the Ru(10$\bar{1}$5) surface with a 2,4-pentanedionate adlayer (1.35 nm² cell, acac: acetylacetonate) was studied in optB88-vdW//rev-vdW-DF2 (remark: not checked against measurements; a forced packing, past saturation), where its adsorbate formation energy, averaged over all adsorbates at 5.2/nm², with respect to CH$_{4}$(g), H$_{2}$O(g) and H$_{2}$(g) equals 4.39 eV.